First-principles data

According to r²SCAN, Zn₁₀Co₃ (space group Fmm2) has a net magnetic moment of 0.32 μB per atom.